Simulation summary

Al-substituting Cu at the [001] symmetric tilt Σ5 (310) grain boundary in CsCl-type IrAl (one solute atom per 0.85 nm²) was studied in PBEsol (remark: not checked against measurements), where its E_seg,min (from a substitutional site in bulk IrAl, negative if bound) equals -0.08 eV.